Computed values

compound	space group	system	functional	remark	result
CrLaCl3F3	No. 42	-	HSE06	-	magnetic moment 0.38 μB per atom
Ni5AuTe8	No. 119	substitutional cobalt impurity at the nickel site (4-fold site), 1 in every 10 substituted	r2SCAN	-	substitution energy 0.66 eV
La4PSe2S	I4/mmm	-	HSE06	-	calculated band gap 0.00 eV
Sc14HfTi	Amm2	neutral Ti interstitial, 32-atom cell, from the pure elements	WC	doubtful: it includes the strain energy of another functional's geometry	formation energy 0.78 eV
TiPd2Sn	I4/mmm	(100) surface, 8.5 Å film	HSE06	doubtful: it includes the strain energy of another functional's geometry	surface energy 1.64 J/m²
Ce3TiSb5	P63/mcm	Cd substituting for Sb (8-fold site), 1 in 20	PBEsol	-	density of states within about 0.4 eV of the Fermi level 2.704 states/eV per atom; spin polarisation near the Fermi level 47.79 %; net spin moment of the cell 8.011 μB; largest spin moment on one atom 0.589 μB
SnTaHfS6	No. 156	-	r2SCAN+D3(BJ)	-	lattice constant a 3.553 Å; lattice constant c 17.72 Å
Y2Pt4CuGe3	P-4m2	neutral Pt vacancy (site 2 of 3), 30-atom cell, from the pure elements	SevenNet-0 (machine-learned potential)	doubtful: it relaxed to a cell whose proportions differ from the given one's by over 8%	formation energy 0.86 eV